crystal, case, method, remark, result
amorphous InGaZnO_x (In/Ga/Zn molar ratio 3/2/1), "O atom (neighbours Ga at 1.86 Å (which has 4 O), In at 2.16 Å (5 O), In at 2.46 Å (6 O); 2.06 Å from the defect) at an O vacancy (charge +2; the missing O was bonded to 2 In and 1 Ga; nearest metals Ga at 2.1 Å, In at 2.4 Å, In at 2.4 Å, In at 3.5 Å and Ga at 3.7 Å)", r2SCAN with half a core hole, such values missed their lab check; a learned potential made the glass, defect-induced shift of the same atom's O K-edge onset -0.75 eV; O K-edge absorption centroid shift relative to the same atom without the defect -0.37 eV
C-type yttria, "Vac_O–F_O center, charge 0, spin 1/2, about C1 symmetry, nucleus: Y with 6 O at 2.24 to 2.36 Å, 3.76 Å from the atom with the most spin", DD-PBE0 on HSE06 geometries, "hardly checked against measurements for such a metal; the orbital term is left out, and may be large; the isotropic part lacks core polarization", isotropic part of the ⁸⁹Y hyperfine tensor -11.7 MHz; anisotropic ⁸⁹Y hyperfine parameter b (A∥ = a + 2b) -2.05 MHz
Y3Al5O12 garnet, Cd_Y, hybrid DFT (HSE06), a further charge may be stable; not checked against measurements, lower limit of the stable charge states -1 e
θ-aluminum oxide, "N_O–N_O center, minimum-energy configuration at every charge state", DFT (r2SCAN), the pair may not be bound; not checked against measurements, "relaxation volume for q = -2, E_F at the VBM 7.9 Å3; V_rel (q = -2, E_F = CBM) -6.5 Å3; dΔE_f/dε for (001) in-plane biaxial strain (positive in tension), q = -2, ε_F = 0 at the VBM -170 meV/%; formation energy strain slope, uniaxial tension ∥ [100], q = -2, E_F − E_VBM = 0 -56 meV/%"